First-principles data

- zircon-type hafnium orthosilicate, P–Si complex (P_{Si}–Si_{Hf}), in its lowest form at each charge: HSE06 (remark: the supercell may bias an open shell's anisotropy; a charge isn't stable at this strain; not checked against measurements) transition level above the valence band top at -2% biaxial strain in the (001) plane (+1/0) 5.748 eV
- beta-silicon nitride, Hf–O complex (Hf_{Si}–O_{i}), in its lowest form at each charge: HSE06 (remark: it may have changed its form; not checked against measurements) transition level above the valence band top at -2% biaxial strain in the (001) plane (0/-2) 2.274 eV